{"compound": "Li3BiBr6", "space_group": "No. 5", "method": "HSE06", "theoretical energy band gap [eV]": 4.08}